First-principles data

Formula & System & Method & Remark & O 1s XPS binding energy shift (initial-state approximation) referenced to the mean of all O sites in the defect-free film [eV] & Initial-state oxygen 1s core-electron binding energy minus that of the same atom without the defect [eV] \\
\hline
amorphous In-Ga oxide (In:Ga = 1:5) & O atom (bonded to 1 In and 2 Ga; 2.80 Å from the defect) at an O vacancy holding one H (charge -1; as H on metal; the missing O was bonded to 1 In and 2 Ga; nearest metals Ga at 1.7 Å, In at 1.8 Å, Ga at 2.2 Å, Ga at 3.2 Å and Ga at 3.3 Å) & DFT (r2SCAN) & not checked against measurements; a learned potential made the glass; metals trap two of the electrons, and in HSE06 such forms are almost never as stable as charge +1; without the cell's charged background, about 0.2 eV higher per unit of positive charge; with the core hole its sign may differ & 0.09 & -0.20 \\
In-Ga-Zn oxide (amorphous, 1:4:1 metal atomic ratio) & O atom (bonded to 1 In and 2 Ga; 3.28 Å from the defect) at an O vacancy holding one H (charge -1; as H on metal; the missing O was bonded to 2 Ga and 1 Zn; nearest metals Zn at 1.6 Å, Ga at 1.7 Å, Ga at 1.9 Å, Ga at 3.2 Å and Ga at 3.2 Å) & DFT (r2SCAN) & not checked against measurements; a learned potential made the glass; metals trap two of the electrons, and in HSE06 such forms are almost never as stable as charge +1; without the cell's charged background, about 0.2 eV higher per unit of positive charge; with the core hole its sign may differ & -0.67 & -0.02 \\
amorphous In-Ga-Zn oxide (In:Ga:Zn = 4:1:1) & O atom (bonded to 4 In; 3.83 Å from the defect) at interstitial H (charge -1; as a hydroxyl; nearest metals In at 2.4 Å, Ga at 2.5 Å, In at 2.5 Å, In at 2.6 Å and Zn at 2.7 Å) & DFT (r2SCAN) & not checked against measurements; a learned potential made the glass; it may ionize in a larger cell; metals trap two of the electrons, and in HSE06 such forms are almost never as stable as charge +1; includes a lasting rearrangement of the glass; without the cell's charged background, about 0.2 eV higher per unit of positive charge; with the core hole its sign may differ & 0.18 & 0.01 \\
amorphous gallium-zinc oxide (1:1 Ga:Zn) & O atom (bonded to 1 Ga and 2 Zn; 2.97 Å from the defect) at interstitial H (charge +1; as a hydroxyl; nearest metals Ga at 2.4 Å, Ga at 2.4 Å, Zn at 2.5 Å, Zn at 2.6 Å and Zn at 2.9 Å) & DFT (r2SCAN) & not checked against measurements; a learned potential made the glass; without the cell's charged background, about 0.2 eV higher per unit of positive charge; with the core hole its sign may differ & 0.25 & 0.11 \\
amorphous indium-gallium oxide (2:1 In:Ga) & O atom (bonded to 2 In and 1 Ga; to 3 In and 1 Ga without the defect; 2.55 Å from the defect) at interstitial H (charge -1; as H on metal; nearest metals In at 1.7 Å, In at 2.7 Å, In at 2.9 Å, In at 3.3 Å and In at 3.4 Å) & DFT (r2SCAN) & not checked against measurements; a learned potential made the glass; usually not the lowest form at this charge; includes a lasting rearrangement of the glass; without the cell's charged background, about 0.2 eV higher per unit of positive charge; with the core hole its sign may differ & -0.19 & -0.17 \\
amorphous Ga$_{2}$O$_{3}$ & O atom (bonded to 3 Ga; 3.26 Å from the defect) at an O vacancy (charge +2; the missing O was bonded to 3 Ga; nearest metals Ga at 2.4 Å, Ga at 2.7 Å, Ga at 2.8 Å, Ga at 3.0 Å and Ga at 3.0 Å) & DFT (r2SCAN) & not checked against measurements; a learned potential made the glass; without the cell's charged background, about 0.2 eV higher per unit of positive charge; with the core hole its sign may differ & 0.08 & -0.03 \\
amorphous In-Ga-Zn oxide (In:Ga:Zn = 3:2:1) & O atom (neighbours Zn at 2.08 Å (which has 4 O), In at 2.15 Å (6 O), In at 2.18 Å (6 O), In at 2.23 Å (6 O); 2.7 Å from the defect) at an O vacancy (charge +2; the missing O was bonded to 1 Ga and 3 Zn; nearest metals Zn at 2.4 Å, Zn at 2.5 Å, Zn at 2.6 Å, Ga at 2.7 Å and In at 3.1 Å) & DFT (r2SCAN) & not checked against measurements; a learned potential made the glass; without the cell's charged background, about 0.2 eV higher per unit of positive charge; with the core hole its sign may differ & 0.13 & 0.35 \\
amorphous In-Ga-Zn oxide (In:Ga:Zn = 10:1:1) & O atom (bonded to 3 In; 3.38 Å from the defect) at interstitial H (charge -1; as H on metal; nearest metals Ga at 1.6 Å, In at 2.9 Å, In at 3.1 Å, Zn at 3.2 Å and In at 3.3 Å) & DFT (r2SCAN) & not checked against measurements; a learned potential made the glass; the structure isn't a minimum in HSE06; usually not the lowest form at this charge; without the cell's charged background, about 0.2 eV higher per unit of positive charge; with the core hole its sign may differ & 0.13 & 0.09 \\